We ran rev-vdW-DF2 on r²SCAN+rVV10 geometries on a single Sn atom adsorbed on a free-standing 1H-MoS2 monolayer containing one substitutional Re at one Mo site (remark: the same calculation in r2SCAN+rVV10 missed its lab check; a lower state that displaces an atom of the sheet isn't counted) and found that its E_bind at the most favourable binding site, free-atom reference, positive when bound is 1.30 eV and its energy of the lowest-energy site referenced to the adatom on the pristine sheet is -0.09 eV.
When an isolated Si atom on unsupported monolayer WS2 (1H phase) with one upper-surface S vacancy is calculated with HSE06-D3(BJ) on r²SCAN+rVV10 geometries (remark: barely checked against measurements), the E_ads at the preferred site (vs. isolated atom, > 0 if bound) is 4.20 eV and the energy of the deepest site relative to adsorption on the pristine sheet is -2.74 eV.